Simulation summary

According to r²SCAN+rVV10, the etch step (*O)2Si(OH)2 + HF(g) + NH3(g) → (*O)SiF(OH)2 + *OH + NH3(g) (HF breaking the Si-O back bond, with NH3 as the proton's relay) on amorphous SiO2 with 4.1 OH per nm² (at a site where one Si atom starts bonded to O at 1.60, O at 1.63, O at 1.64, O at 1.64 Å, 1.45 nm² cell) (remark: this method missed its lab check on barriers; a higher saddle may lie on the way; one patch of a glass that a learned potential made; one site of one small amorphous model; the saddle covers only a later part of the step; the surface is metastable, as it has a lower form) has an energy barrier from the adsorbed state of 0.59 eV and a transition-state energy relative to the separated reactants of -1.24 eV.